Rb2KRhCl6 (space group P-3m1) was studied in HSEsol, where its ΔE_f equals -1.66 eV/atom.
KCu3Sb2 (space group C2/m) was studied in r2SCAN, where its net magnetic moment μ equals 0.00 μ_B/atom.
Within r2SCAN, ZnAg3Ca2 (space group Cm) is found to have a ΔE_f of -0.29 eV/atom.
Within r2SCAN, CdPt2 (space group I41/amd) is found to have a density ρ of 17.00 g/cm3, an energy above the convex hull of competing phases of -1 meV per atom, an atomisation energy per atom of 4.44 eV/atom and a N(E_F) of 0.42 per eV per atom.
Within r2SCAN, Cu2O(SO4) (space group C2/m) is found to have a calculated direct band gap of 1.12 eV.
Al2ZnGeN4 (space group I-42m) was studied in HSE06, where its calculated direct band gap equals 4.23 eV.
A N-on-S substitution (NS) in CdI2-type silicon(IV) sulfide (space group P-3m1) was studied in the study of a defect (r2SCAN+rVV10, against HSE06's band edges, with one trapped carrier's self-interaction removed), where its ΔH_f of the defect at E_F = E_VBM + E_g/2 in its most favorable growth limit equals 2.46 eV.
The (101) surface plane of CoTmGe (space group Pnma) was studied in r2SCAN, where its surface energy equals 1.26 J m⁻².